First-principles data

* YSc2AlN4 (space group Cmmm): PBE computed energy band gap 0.22 eV
* orthorhombic platinum monogermanide (010) surface, 7.4 Å thick layer: PBEsol surface formation energy 1.39 J m-2
* NaPt3B (space group P6/mmm): PBEsol density of states N(E) averaged over approximately E_F ± 0.4 eV 0.288 states/eV per atom
* Mg3Sn2SiN6 (space group P31m): SCAN E_mix (ref. MgSnN2 and MgSiN2, both P3m1) -36.86 meV atom⁻¹
* 3R-gallium selenide, 2D form, 3-layer stack: r²SCAN+D3(BJ) energy of cleavage 0.27 J m-2
* PtNi3Ge2Si2 (space group Pm): PBE cell parameter a 5.423 angstrom, lattice parameter b 3.471 angstrom, c 5.860 angstrom
* LaB5C (space group P4mm): r²SCAN+SOC (remark: doubtful: it includes the strain energy of another functional's geometry) formation energy from the elements -0.38 eV atom⁻¹
* Al2BAs3 (space group P3m1), neutral As-on-Al antisite (site 2 of 2), 24-atom cell, from the pure elements: PBE+D4 (remark: doubtful: it includes the strain energy of another functional's geometry) defect formation energy 2.16 eV
* Cu3Au-type VPt3 (111) surface, 6.7 Å thick layer: PBEsol mean nearest-neighbor separation 2.671 angstrom, distance between the top and bottom atomic planes of the slab 4.411 angstrom, smallest interatomic separation 2.661 angstrom
* ordered Si0.5Ge0.5 (100) surface (space group Ama2), 5.9 Å film with H-terminated surfaces: PBEsol E_vac − E_CBM 3.32 eV
* sodium tetrathiostannate (001) surface (space group P-421c), 14.0 Å thick layer: HSE06@PBE computed lowest direct bandgap 3.001 eV
* CsHClF (010) surface (space group Ima2), 3.4 Å thick layer: PBEsol distance between the top and bottom atomic planes of the slab 2.403 angstrom, smallest interatomic separation 1.036 angstrom
* Y2Al3SnSi (010) surface (space group Cm), 8.2 Å thick layer: PBEsol surface formation energy 1.24 J m-2
* ZnS (space group Cm), I substituting for S (site 4 of 5), 1 in 15: PBE computed largest energy gap near the Fermi level 1.771 eV, computed energy separation between the highest filled and lowest empty states 0.000 eV; vs lab value: undoped ZnS (β (cubic)): band gap = 3.6 eV (direct)
* rock-salt LaAs (space group Fm-3m), (001) surface, 12.2 Å film: MACE-MPA-0 (machine-learned potential) surface formation energy 0.57 J m-2
* NaLiBa2Pd2H6 (space group P-3m1): MACE-MPA-0 (machine-learned potential) bulk modulus B_0 41 GPa
* clinocervantite (diantimony tetroxide), (001) facet, 11.8 Å thick layer: PW91 work function Φ 5.12 eV
* Nb5CN4 (space group I4/m): r²SCAN density of states N(E) averaged over approximately E_F ± 0.4 eV 0.377 states/eV per atom
* Ge5C3 (space group P-43m): PBE V/N 15.0 A^3/atom
* rhombohedral aluminum carbide (11-20) surface, 5.0 Å thick layer: PBE computed lowest direct bandgap 0.381 eV
* TaNbAsP (100) surface (space group Imm2), 10.1 Å thick layer: PET-OMAD-S (machine-learned potential) surface formation energy 2.52 J m-2
* ordered Hf0.75Zr0.25N (space group Imm2), point defect Bi_Hf (site 2 of 2), 16.7% Bi doping: PBE density of states N(E) averaged over approximately E_F ± 0.4 eV 0.273 states/eV per atom
* HfSn3S4Se4 (space group Pm): HSE06@PBE computed energy band gap 0.95 eV
* YSeH (space group P-6m2), neutral Y vacancy, 24-atom cell, from the pure elements: PET-OMat-S (machine-learned potential) defect formation energy 8.18 eV
* Zr2CN (space group R-3m): PBEsol formation energy from the elements -1.49 eV atom⁻¹
* ordered Mg0.5Zn0.5O (010) surface (space group Pmc21), 16.8 Å thick layer: revPBE+D3(BJ) (remark: doubtful: it includes the strain energy of another functional's geometry) surface formation energy 1.75 J m-2
* ordered NiGe0.5Si0.5 (space group Pmm2): SevenNet-l3i5 (machine-learned potential) V/N 12.5 A^3/atom
* InAlSe3 (space group R32): PBE cell parameter a 6.755 angstrom, c 18.09 angstrom, theoretical density 5.280 g/cm3, mean nearest-neighbor separation 2.623 angstrom, smallest interatomic separation 2.577 angstrom
* Zr4CuHg (space group P4/mmm), neutral Zr-on-Hg antisite, 24-atom cell, from the pure elements: PBEsol (remark: doubtful: it includes the strain energy of another functional's geometry) defect formation energy 1.02 eV
* NbMoCN (space group P3m1), point defect W_Nb, 1 out of 9: MACE-MPA-0 (machine-learned potential) substitution energy E_sub 1.12 eV
* NbTaS2Se2 (space group P3m1), point defect As_S (next to 3 Ta), 1 out of 8: vdW-DF2 density of states N(E) averaged over approximately E_F ± 0.4 eV 0.614 states/eV per atom
* AlCu (11-20) surface (space group R-3m), 7.0 Å thick layer: PBE density of states N(E) averaged over approximately E_F ± 0.2 eV 0.330 states/eV per atom